harmonic transition-state theory on optB88-vdW//rev-vdW-DF2 run on reaction Ru(C2H5)Cp(CO)2* → Ru(C2H5)(CO)2* + (Cp)* on Ru(10-15) precovered with 8.9 O per nm², 1.69 nm² cell (remark: the same calculation in rev-vdW-DF2 missed its lab check on clean surfaces' barriers; the layer has a lower arrangement that the search missed; the layer rearranges into a higher form than its reference, and a lower one may exist; the search may have missed a lower arrangement of the layer; DFT didn't follow the whole path; may be too fast, as any rise to the separated fragments isn't counted) finished: base-10 logarithm of the reaction probability per incident gas molecule at 300 °C, if not blocked by the layer = -4.0